1. α-quartz SiO₂(0001) slab terminated with 9.7 fluorine atoms per nm², etch step (*O)SiF3 + HF(g) + HF(g) → *OH + HF(g) + SiF4(g) (HF breaking the last Si-O back bond, with a second HF as the proton's relay; once the site has reacted with 1 HF), periodic slab with a lateral area of 1.44 nm²: r²SCAN+rVV10 (remark: a lower adsorbed state, with the proton already passed, may exist) E_coads(with ZPE) − E_coads(without ZPE) for both molecules before reaction 0.14 eV
2. β-Si3N4(0001) with 6.0 NH2 and 6.0 NH per nm², etch step (*N)2ZrF2 + HF(g) + H2O(g) → (*N)ZrF3 + *NH + H2O(g) (HF breaking the Zr-N back bond, with H2O as the proton's relay; once the site has reacted with 1 HF; Zr in place of the reacting Si atom; the site also has a dative bond to *NH; the site also has a dative bond to *NH2), 1.50 nm² cell: r²SCAN+rVV10 E_coads(with ZPE) − E_coads(without ZPE) for both molecules before reaction 0.15 eV
3. AlN(101̄0) surface with every top-layer Al capped by one NH₂ and every top-layer N capped by one H, reaction N-AlMe(OiPr)* + NH3 + NH3 → N-Al(NH2)(OiPr)* + CH4 + NH3 (co-reactant's ligand exchange; following N-H* + AlMe2(OiPr) → N-AlMe(OiPr)* + CH4; the grafted Al is bonded to one N and one NH2 of the surface), 0.93 nm² slab cell: r²SCAN+rVV10 zero-point correction to the co-adsorption energy of both molecules before reaction 0.16 eV, ZPE correction to the reaction energy, separated reactants → separated products -0.02 eV
4. Si(110) surface with each topmost Si atom bonded to one H atom, etch step (*Si)(*SiH)2SiF + HF(g) + H2O(g) → (*SiH)2SiF2 + *SiH + H2O(g) (HF breaking the Si-Si back bond, with H2O as the proton's relay), periodic slab with a lateral area of 1.25 nm²: r²SCAN+rVV10 E_coads(with ZPE) − E_coads(without ZPE) for both molecules before reaction 0.16 eV, ZPE correction to the reaction energy (separated reactants → separated products) 0.02 eV